Calculated properties

trigonal AgYSe2 in P-3m1
functional: HSE06
elastic constant C13: 33.86 GPa
elastic constant C33: 95.55 GPa
elastic constant C44: 6.73 GPa
polycrystalline Poisson's ratio ν (Hill average): 0.376
polycrystalline longitudinal elastic wave velocity v_l: 3.583 km s⁻¹
transverse sound velocity v_t of the polycrystalline aggregate: 1.600 km s⁻¹